DFT results

## ZrNb3Ga2C2 [P3m1, trigonal], neutral vacant Ga site, under Ga-rich growth conditions, 1a site at x = 0, y = 0, z = 0.66
r²SCAN results
formation energy: 2.5 eV

## Al11O15N [P1, triclinic], neutral vacant Al site, under Al-rich growth conditions, 1a site at x = 0.76, y = 0.75, z = 0.74
r²SCAN results
formation energy: 9.1 eV

## BaCo2(P2O7)2 [P-1, triclinic], neutral vacant O site, under O-rich conditions, 2i site with fractional coordinates 0.44, 0.02, 0.22
r2SCAN+U results
formation energy: 1.5 eV

## SrGaAlSe4 [P4/nbm, tetragonal], neutral vacant Ga site, Ga-rich limit
r2SCAN+rVV10 results
formation energy: 4.6 eV

## WO2 [P4_2/mnm, tetragonal], neutral vacant W site, W-rich limit
r2SCAN+U results
formation energy: 1.9 eV

## Ca2Zr7O16 [R-3], neutral O vacancy, site 6c at 0 0 0.42, O-rich
r²SCAN results
formation energy: 5.9 eV

## Ba4Ti11O26 [P1, triclinic], neutral vacant O site, under O-rich growth conditions, 1a site at x = 0.22, y = 0.81, z = 0.15
r²SCAN results
formation energy: 4.0 eV

## SnSe2 [R-3m, rhombohedral], neutral vacant Sn site, Sn-rich limit
r2SCAN+rVV10 results
remark: ends as Se on Sn's site beside a vacancy of Se
formation energy: 3.0 eV